When GdSH (#129) (at a pressure of 6 GPa) is calculated with r²SCAN+SOC, the maximum spin magnetic moment on a single atom is 6.734 μ_B and the magnitude of the largest atomic orbital magnetic moment is 0.006 μ_B.
When Ni2VPO7 (#8) (all spins aligned parallel) is calculated with ωB97X, the maximum spin magnetic moment on a single atom is 1.741 μ_B.
When FeGaO3 (#194) (all spins aligned parallel) is calculated with r²SCAN-L, the maximum spin magnetic moment on a single atom is 4.055 μ_B. Measurements on FeGaO3 (Pc2_1n, Pna21) find an ordered moment of 4.5 μB (for Fe, Fe2 site).
When a sheet of NpSO5 (+2.4% biaxial strain in its plane) is calculated with HISS, the maximum spin magnetic moment on a single atom is 0.792 μ_B.
When Mg5Ni3O8 (#166) (120° spin structure) is calculated with GGA-PBEsol, the maximum spin magnetic moment on a single atom is 1.538 μ_B and the total energy relative to the ferromagnetically initialised calculation is 23.07 meV per Ni atom.
When MnHgF2 (#12) ((001)-plane biaxial strain: +2%) is calculated with HSE, the maximum spin magnetic moment on a single atom is 4.649 μ_B.
We ran TM on V5WFe4 (#123) and found that its maximum spin magnetic moment on a single atom is 1.086 μ_B.
When KYFeCl6 (#149) is calculated with WC, the maximum spin magnetic moment on a single atom is 3.589 μ_B.
We ran rVV10 on C4H12Br4FeP (#216) and found that its maximum spin magnetic moment on a single atom is 3.673 μ_B.
When CdMoF6 (#148) (+1.6% (0001) biaxial strain, out-of-plane dimension fixed) is calculated with r²SCAN+rVV10, the maximum spin magnetic moment on a single atom is 1.280 μ_B, the E_strained − E_unstrained is 1.172 meV/atom and the ⟨σ∥⟩ (tension positive) is 0.775 GPa.
When alpha-O (C2/m) (+1% uniaxial strain along [010]) is calculated with rev-vdW-DF2, the maximum spin magnetic moment on a single atom is 0.808 μ_B.
We ran HSE on VTe (#63) ((001)-plane biaxial strain: +2%) and found that its maximum spin magnetic moment on a single atom is 2.400 μ_B.